Simulation summary

(10-10) Pt8Sn surface (space group P-31m) by DFT-r2SCAN => surface energy γ 1.67 J m⁻²